Simulation summary

r²SCAN on HSE06 geometries gives interstitial hydrogen next to a boron-site vacancy in c-boron nitride (q = 0, S = 1, approx. C3v) (remark: such values missed their lab check; not corrected for spin contamination) a zero-field splitting D (spin-spin part only) of 3724 MHz and a size of the zero-field splitting E (spin-spin part only) of 0.00 MHz.
DD-PBE0 on HSE06 geometries predicts that Al on Si's site next to Mg on Si's site in 4H-SiC [P63mc] (4H polytype, charge -1, spin 1, on the hexagonal site of Si and the quasi-cubic site of Si, about Cs symmetry) (remark: such values missed their lab check; not corrected for spin contamination) has a zero-field splitting D (spin-spin part only) of 1679 MHz and a size of the zero-field splitting E (spin-spin part only) of 383 MHz.
DD-PBE0 on HSE06 geometries predicts that N on O's site next to Y on Zr's site in ZrSiO4 [I41/amd] (charge 0, spin 1, about Cs symmetry) (remark: such values missed their lab check; not corrected for spin contamination; values under 150 MHz may be the supercell's) has a zero-field splitting D (spin-spin part only) of 45987 MHz and a size of the zero-field splitting E (spin-spin part only) of 36 MHz.